Simulation summary

RPBE run on Ti_Si substitutional defect at the (110) twin boundary in MnP-type NiSi, one segregated atom for every 0.68 nm² of boundary (remark: not checked against measurements) finished: segregation energy from a substitutional site in bulk NiSi (negative if bound) (most stable site) = -0.91 eV